First-principles data

ZnPtTi (P4mm) by AM05 -> density of states within about 0.2 eV of the Fermi level 0.828 states/eV per atom
V3Mo3Au2 (R32) by r2SCAN -> spin polarisation near the Fermi level -5.27 %, largest spin moment on one atom 1.018 μB
Cs2Te5 (C2/m) by vdW-DF3-opt1 -> calculated smallest direct gap 0.713 eV
PdRuAs (F-43m) by PBEsol -> elastic constant C44 60.01 GPa, Poisson's ratio (Hill average) 0.332, longitudinal speed of sound in a polycrystal 5.491 km/s, transverse speed of sound in a polycrystal 2.752 km/s, elastic Debye temperature 368.3 K
RuN2 (Pnnm) by SevenNet-l3i5 (machine-learned potential) (remark: without LO-TO splitting) -> top optical phonon 922 cm-1
Sn<sub>5</sub>GeSe<sub>6</sub> (C2/m) by PET-MAD-S 1.6 (machine-learned potential) -> volume 26.6 Å³/atom
SnCdS<sub>3</sub> (R-3) by r2SCAN+SOC -> hole mass (harmonic mean over directions) 0.805 m_e
GaIn<sub>2</sub>B<sub>6</sub> (R-3m) by SG4 (remark: without LO-TO splitting) -> top optical phonon 782 cm-1
Hf4S3Se3Te2 (P3m1) by HSE06 (remark: doubtful: it includes the strain energy of another functional's geometry) -> energy of formation -1.46 eV/atom
NaAlSe2 (C2/c), +0.8% biaxial strain in the (001) plane by PBEsol (remark: without LO-TO splitting) -> top optical phonon 411 cm-1
TiCuGa2 (P4/mmm) by r2SCAN -> calculated band gap 0.00 eV
MgSiO<sub>3</sub> post-perovskite, under uniaxial strain of +2% in the [010] direction by r2SCAN -> energy relative to the unstrained cell 3.882 meV/atom, uniaxial stress, positive in tension 8.153 GPa